Calculated properties

- HfSiO4 (I41/amd), F on O's site next to Y on Hf's site, charge 0: r2SCAN (remark: such values missed their lab check, which had only other elements) initial-state Hf 4f core-level binding energy shift relative to the pristine crystal for an atom 3.0 Å from the defect center 0.25 eV
- monoclinic HfO2, V(O)-Ba(Hf) associate, charge 0, on the O site with 3 Hf at 2.04 to 2.14 Å: r2SCAN (remark: such values missed their lab check, which had only other elements; the frozen core may make Hf's shifts 10 to 20% too large) initial-state Hf 4f core-level binding energy shift relative to the pristine crystal for an atom 2.7 Å from the defect center -0.06 eV, initial-state Hf 4f core-level binding energy shift relative to the pristine crystal for an atom 2.9 Å from the defect center 0.31 eV